Simulation summary

Ti2CrSi2 [P4/mbm]
functional: r²SCAN
avg. Bader vol. (Ti): 10.3 Å^3
avg. Bader vol. (Cr): 14.2 Å^3
avg. Bader vol. (Si): 18.2 Å^3